{"formula": "MgHfZrPd", "sg": "P4mm", "xc": "DFT-LDA", "calculated bandgap energy [eV]": 0.00}
{"formula": "A15 PtV3", "sg": "Pm-3n", "case": "-0.75% strain applied along the [110] axis", "xc": "MEAM (force field)", "lowest zone-center optical phonon frequency (negative if imaginary) [cm⁻¹]": 102.2}
{"formula": "delafossite CoPdO2", "xc": "CHGNet 0.3.0 (machine-learned potential)", "lowest zone-center optical phonon frequency (negative if imaginary) [cm⁻¹]": 87.50}
{"formula": "AlCuRhHf", "sg": "F-43m", "xc": "DFT-LDA", "mean atomic volume [Å³ per atom]": 14.6}
{"formula": "Al3Cu3Ir2NiHf3", "sg": "Imm2", "xc": "GGA-PBEsol", "mean atomic volume [Å³ per atom]": 14.7}
{"formula": "Cu2WTa", "sg": "Pm", "xc": "OFR2", "average DOS within approximately ±0.2 eV of the Fermi level [states/eV per atom]": 0.502, "average band velocity magnitude at EF [10⁵ m/s]": 4.269}
{"formula": "BiAlO3", "sg": "C2/m", "case": "-1% equibiaxial strain in (001)", "xc": "HSE", "mean atomic volume [Å³ per atom]": 12.1}
{"formula": "Ti3Ir2NiAl3", "sg": "P-62m", "xc": "r²SCAN+rVV10", "average DOS within approximately ±0.2 eV of the Fermi level [states/eV per atom]": 0.242}
{"formula": "Zn2La3", "sg": "Immm", "xc": "r²SCAN", "density [g/cm^3]": 6.437, "mean distance to the closest neighbouring atom [angstrom]": 2.999, "cell parameter a [angstrom]": 5.028, "cell parameter along the b axis [angstrom]": 7.054, "lattice constant c [angstrom]": 7.965, "average Zn-site bond length (9 nearest neighbors) [angstrom]": 3.207}
{"formula": "InTlBa2Br5Cl", "sg": "P1", "xc": "MGGAC", "remark": "doubtful", "conduction-band effective mass [m0]": 1.46}
{"formula": "Zn2PtHf", "sg": "Fm-3m", "xc": "GGA-PBEsol", "remark": "without LO-TO splitting", "highest Γ-point phonon frequency [cm⁻¹]": 212}
{"formula": "CrV3Zr4Ge4", "sg": "C2/m", "xc": "SevenNet-0 (machine-learned potential)", "K0 [GPa]": 141}
{"formula": "Cu2TeBr6", "sg": "R-3", "case": "+2.4% uniaxial strain along [1-100]", "xc": "HSE06+D3", "remark": "doubtful: the cell may not be fully relaxed", "mean atomic volume [Å³ per atom]": 30.0}
{"formula": "Nb4W", "sg": "I4/m", "case": "+1.5% biaxial strain in the (001) plane, other dimensions held", "xc": "GGA-PBEsol", "mean distance to the closest neighbouring atom [angstrom]": 2.803, "minimum distance from Nb to its nearest neighbors [angstrom]": 2.798, "longest center-to-vertex distance in the Nb coordination polyhedron [angstrom]": 3.352}
{"formula": "Al3NiCoRu", "sg": "P4mm", "case": "-2% equibiaxial strain in (001)", "xc": "HSE", "average DOS within approximately ±0.2 eV of the Fermi level [states/eV per atom]": 0.216, "energy relative to the unstrained structure [meV per atom]": 12.22, "average of the two in-plane principal stresses (tension taken as positive) [GPa]": -8.275}
{"formula": "Fe5Hf", "sg": "P2/m", "xc": "GGA-PBEsol", "remark": "doubtful: it relaxed to a cell whose proportions differ from the given one's by over 8%", "net spin moment [μ_B/atom]": 1.62}
{"formula": "SrAl2Te4", "sg": "I422", "xc": "rVV10", "calculated bandgap energy [eV]": 1.20}
{"formula": "ZrHf2SSe5", "sg": "Cm", "xc": "HSE06+D3", "lowest zone-center optical phonon frequency (negative if imaginary) [cm⁻¹]": 57.00}
{"formula": "MgTlAsCl6", "sg": "P312", "xc": "DFT-LDA", "formation energy from the elements [eV per atom]": -1.35}
{"formula": "Mg4BeS4Te", "sg": "R3m", "xc": "HSEsol", "calculated minimum direct band gap [eV]": 1.842, "hole eff. mass (directional harmonic avg.) [m0]": 0.402}
{"formula": "Sn3GeSi2", "sg": "Imm2", "xc": "SG4", "calculated bandgap energy [eV]": 0.00}
{"formula": "AlTaZrC", "sg": "P6_3mc", "xc": "PET-MAD-S 1.6 (machine-learned potential)", "remark": "without LO-TO splitting", "highest Γ-point phonon frequency [cm⁻¹]": 606}
{"formula": "Ba5Sb4O15", "sg": "P-3m1", "xc": "r²SCAN", "remark": "doubtful: the gap is so narrow that the bands may be inverted", "conduction-band effective mass [m0]": 0.23}
{"formula": "ordered Hg0.5Zn0.5Se0.75Te0.25", "sg": "Cm", "case": "+2.4% equibiaxial strain in (001)", "xc": "PET-MAD-S 1.6 (machine-learned potential)", "mean atomic volume [Å³ per atom]": 28.0}